DFT results

formula; case; method; shortest Rh–Al bond length between adsorbate and surface [Å]; minimum Rh(ads)-Rh(surf) bond distance [Å]
atomic Rh adsorbed on Al/Rh-terminated RhAl(110) precovered with 4.0 Al(CH3) per nm²; 1.01 nm² cell; rev-vdW-DF2; 2.42; 2.85